MACE-MPA-0 (machine-learned potential) predicts that a (101) slab of ZnIr$_3$Fe$_2$ in P4/mmm (10.4 Å thick) has a surface energy of 2.24 J/m².
r²SCAN+D3(BJ) predicts that a substitutional bismuth impurity at the selenium site (site 2 of 3) in In$_4$Se$_3$S in P$\bar{6}$m2 (1/18 substitution) has a lattice constant a of 3.988 Å, a lattice constant c of 33.86 Å, a mean distance from the doped site to its 3 nearest neighbours of 2.896 Å and a change in volume per atom of 1.054 %.
r²SCAN predicts that a (100) slab of PdRh$_3$ in I4/mmm (5.7 Å thick) has a mean distance to the nearest neighbour of 2.646 Å, a distance between the film's outermost nuclei of 3.824 Å and a shortest distance between two atoms of 2.623 Å.
PET-OMat-S (machine-learned potential) gives a substitutional zinc impurity at the titanium site in H-phase AlTi$_2$C (1/16 substitution) a substitution energy of 3.04 eV.
PBEsol predicts that a (11$\bar{2}$0) slab of CuAg$_6$ in R$\bar{3}$m (7.1 Å thick) has a work function of 4.30 eV.
TM gives the (11-20) surface of Ru3CuAl2 in P-3m1 (8.4 Å film) a work function of 4.79 eV.
PBEsol gives NiPd$_2$Pt$_2$Co$_3$ in P$\bar{4}$m2 a density of states within about 0.4 eV of the Fermi level of 1.264 states/eV per atom, a spin polarisation near the Fermi level of -57.59 % and a largest spin moment on one atom of 1.897 μB.
HSE06 gives Ga$_8$P$_6$AsSb in Amm2 a calculated widest gap near the Fermi level of 1.533 eV and a calculated gap between filled and empty levels of 1.533 eV.
HSE06 gives Cu substituting for Zn (site 1 of 3) in Cd5Zn3Se6Te2 in R3m (1 in 9) (remark: doubtful) a calculated widest gap near the Fermi level of 0.843 eV, a net spin moment of the cell of 0.000 μB and a largest spin moment on one atom of 0.000 μB.
r²SCAN predicts that a (100) slab of GaInAg$_2$Te$_4$ in I$\bar{4}$2m (9.4 Å thick) has a surface energy of 0.50 J/m².
PBEsol predicts that Nb substituting for Hf in ScHf2Co4Si4 in C2/m (1 in 6) has a substitution energy of 0.50 eV.
PBEsol gives a neutral F vacancy in PdAg2F6 in P-31m (27-atom cell, from the pure elements) a formation energy of 2.75 eV.
r²SCAN+rVV10 gives a substitutional aluminum impurity at the iridium site in L10 IrV (1/16 substitution) a density of states within about 0.4 eV of the Fermi level of 0.880 states/eV per atom.
BEEF-vdW predicts that a neutral indium-site vacancy (site 1 of 7) in In$_7$PAs$_4$Sb$_2$ in R3m (42-atom supercell, referenced to the pure elements) (remark: doubtful: it includes the strain energy of another functional's geometry) has a formation energy of 2.78 eV.
ωB97X predicts that AgLaS$_2$O$_8$ in P$\bar{3}$m1 has a calculated band gap of 10.53 eV.
r²SCAN predicts that a substitutional zinc impurity at the palladium site (site 1 of 3) in Ga$_3$CuPd$_4$Sr$_2$ in P$\bar{4}$m2 (6.25% Zn doping) has a lattice constant a of 4.396 Å, a lattice constant c of 10.17 Å, a mean distance from the doped site to its 4 nearest neighbours of 2.536 Å and a change in volume per atom of 0.442 %.